Computed values

1. W64Mo36 amorphous alloy: r2SCAN meta-GGA (remark: a learned potential made the glass; some cells are partly ordered) electrical resistivity at 300 K from the Kubo-Greenwood formula 122 micro-ohm cm
2. Mo44B26Zn18Al12 amorphous alloy: r2SCAN meta-GGA (remark: a learned potential made the glass) electrical resistivity at 300 K from the Kubo-Greenwood formula 183 micro-ohm cm